{"compound": "AlGaAs2", "space_group": "I-4m2, no. 119", "system": "substitutional Si impurity at the Al site, 1 in every 8 substituted", "method": "LDA", "remark": "doubtful", "net spin moment of the cell [μB]": 0.002, "largest spin moment on one atom [μB]": 0.000}
{"compound": "Rb2O6IBr", "space_group": "R3m, no. 160", "system": "neutral I self-interstitial, 30-atom supercell", "method": "r²SCAN+rVV10", "remark": "doubtful", "net spin moment of the cell [μB]": 0.500, "largest spin moment on one atom [μB]": 0.086}
{"compound": "pyrochlore Y2Mn2O7", "system": "neutral vacancy on the Y sublattice, 44-atom supercell", "method": "PBE", "net spin moment of the cell [μB]": 21, "largest spin moment on one atom [μB]": 2.374}
{"compound": "Th3P4-type hafnium(IV) nitride", "system": "neutral N self-interstitial, 28-atom supercell", "method": "PBEsol", "net spin moment of the cell [μB]": 1, "largest spin moment on one atom [μB]": 0.145}
{"compound": "Al2AsSb", "space_group": "P1", "system": "Se substituting for As (site 3 of 3), 1 in 6", "method": "PBEsol", "remark": "doubtful", "net spin moment of the cell [μB]": 0.084, "largest spin moment on one atom [μB]": 0.005}
{"compound": "cristobalite-like boron phosphate", "system": "substitutional Sn impurity at the P site, 1 in every 5 substituted", "method": "LDA", "net spin moment of the cell [μB]": 1, "largest spin moment on one atom [μB]": 0.095}
{"compound": "PbF2", "space_group": "Fm-3m", "system": "O substituting for F, 1 in 16", "method": "RPBE", "net spin moment of the cell [μB]": 1, "largest spin moment on one atom [μB]": 0.386}
{"compound": "InAlN2", "space_group": "I-42d, no. 122", "system": "neutral vacancy on the In sublattice, 32-atom supercell", "method": "r²SCAN+D4", "net spin moment of the cell [μB]": 1, "largest spin moment on one atom [μB]": 0.182}
{"compound": "TiO2", "space_group": "I4/mmm", "system": "In substituting for Ti, 8.33% In", "method": "LDA", "remark": "doubtful: the moment doesn't fit the electron count, so bands are partly filled on this k-mesh", "net spin moment of the cell [μB]": 0.852, "largest spin moment on one atom [μB]": 0.132}
{"compound": "beta-Ge3N4", "space_group": "P63/m", "system": "Bi substituting for Ge, 1 in 12", "method": "PBE+D3", "remark": "doubtful", "net spin moment of the cell [μB]": 0.333, "largest spin moment on one atom [μB]": 0.078}
{"compound": "WMoO6", "space_group": "P4cc, no. 103", "system": "substitutional N impurity at the O site (next to 1 W), 1 in every 24 substituted", "method": "rSCAN", "remark": "doubtful", "net spin moment of the cell [μB]": 1}
{"compound": "Ge3Si3N8", "space_group": "R3", "system": "neutral N interstitial, 28-atom cell", "method": "r²SCAN", "net spin moment of the cell [μB]": 1, "largest spin moment on one atom [μB]": 0.332}
{"compound": "HfSiC2", "space_group": "P3m1, no. 156", "system": "substitutional P impurity at the C site (site 3 of 6), x_P = 16.7%", "method": "PBEsol", "remark": "doubtful", "net spin moment of the cell [μB]": 0.086, "largest spin moment on one atom [μB]": 0.024}
{"compound": "HfZr3O8", "space_group": "I-42m, no. 121", "system": "substitutional F impurity at the O site (next to 1 Hf and 1 Zr), 1 in every 16 substituted", "method": "PBE", "remark": "doubtful: the moment doesn't fit the electron count, so bands are partly filled on this k-mesh", "net spin moment of the cell [μB]": 0.556, "largest spin moment on one atom [μB]": 0.086}
{"compound": "alpha-AlF3", "space_group": "R-3c", "system": "Ni substituting for Al, 1 in 8", "method": "TPSS", "net spin moment of the cell [μB]": 1, "largest spin moment on one atom [μB]": 0.864}
{"compound": "lithium oxide (Li2O)", "space_group": "Fm-3m, no. 225", "system": "neutral vacancy on the Li sublattice, 48-atom supercell", "method": "PBE", "remark": "doubtful", "net spin moment of the cell [μB]": 0.318, "largest spin moment on one atom [μB]": 0.026}
{"compound": "zirconia (ZrO2)", "space_group": "P42/nmc, no. 137", "system": "substitutional P impurity at the O site, x_P = 6.25%", "method": "PBE", "net spin moment of the cell [μB]": 1, "largest spin moment on one atom [μB]": 0.406}
{"compound": "InAl5P6", "space_group": "P3m1, no. 156", "system": "substitutional C impurity at the P site (site 3 of 6), x_C = 4.17%", "method": "PW91", "remark": "doubtful: the moment doesn't fit the electron count, so bands are partly filled on this k-mesh", "net spin moment of the cell [μB]": 0.555, "largest spin moment on one atom [μB]": 0.090}
{"compound": "In7P2As5", "space_group": "R3m", "system": "neutral As vacancy (site 2 of 5), 42-atom cell", "method": "r²SCAN+D3(BJ)", "remark": "doubtful", "net spin moment of the cell [μB]": 0.989}
{"compound": "Sc4InN5", "space_group": "R-3m", "system": "neutral Sc vacancy (site 2 of 2), 30-atom cell", "method": "r²SCAN", "remark": "doubtful: the moment doesn't fit the electron count, so bands are partly filled on this k-mesh", "net spin moment of the cell [μB]": 1.882, "largest spin moment on one atom [μB]": 0.198}
{"compound": "double perovskite Ba2LuNbO6", "system": "neutral antisite Lu on the Ba sublattice, 30-atom supercell", "method": "PBE", "remark": "doubtful: the moment doesn't fit the electron count, so bands are partly filled on this k-mesh", "net spin moment of the cell [μB]": 0.547, "largest spin moment on one atom [μB]": 0.242}
{"compound": "La3GdPt4Bi4", "space_group": "P-43m, no. 215", "system": "substitutional Zn impurity at the Pt site, 1 in every 8 substituted", "method": "PBE", "net spin moment of the cell [μB]": 13.93, "largest spin moment on one atom [μB]": 6.929}
{"compound": "rock-salt BaS", "space_group": "Fm-3m", "system": "As substituting for S, 1 in 16", "method": "PBEsol", "remark": "doubtful", "net spin moment of the cell [μB]": 1}
{"compound": "ScInSi2O7", "space_group": "C2, no. 5", "system": "substitutional Sb impurity at the Si site, 1 in every 6 substituted", "method": "PBEsol", "net spin moment of the cell [μB]": 0.995, "largest spin moment on one atom [μB]": 0.203}